compound  symmetry  system  functional  remark  result
Hf2TiN3  #139  S interstitial (S_i)  r2SCAN  with the framework broken  single-atom sulfur binding energy in the host -4.99 eV
FeTa2S6  #8  -  r²SCAN+rVV10  -  barrier height for layer gliding 1.64 meV/Å²; interlayer slip barrier (harder-to-shear interface if there are two) 1.64 meV/Å²